Crystal & Symmetry & System & Theory & Surface energy [J/m2] \\
\hline
LiAsTeO$_6$(0001) slab & P$\bar{3}$1c, #163 & - & r2SCAN & 0.3 \\
magnesium indium selenide(100) slab & Fd$\bar{3}$m, #227 & - & r2SCAN+rVV10 & 0.5 \\
zinc germanium nitride(110) slab & Pca2$_1$, #29 & - & r2SCAN & 1.8 \\
UHf$_3$C$_4$ (uranium hafnium carbide) & Cmmm, #65 & (021) slab & PBEsol & 1.8 \\
Na$_2$(NH$_3$)H$_2$(110) slab & Cm, #8 & - & r2SCAN+rVV10 & 0.2 \\
Ti-Co-Au compound Ti$_3$Co$_2$Au$_2$ & I4/mmm, #139 & (001) slab & r2SCAN & 1.4 \\
TaNb2B4 & Immm & (010) surface & r2SCAN & 3.2 \\
Pt-Cu-Au compound PtCuAu$_6$ & Fm$\bar{3}$m, #225 & (331) slab & r2SCAN & 1.2 \\